BiTeI (space group P3m1, trigonal) by r²SCAN+rVV10 => layer thickness between outermost nuclei 3.78 Å, layer strain when freed 0.0 %, layer spacing in the crystal 7.01 Å, shortest contact between layers 4.08 Å
SrCaSn (space group Pnma, orthorhombic) by r²SCAN with HSE06 band edges => p type limit above valence band -0.60 eV, n type limit below conduction band -0.77 eV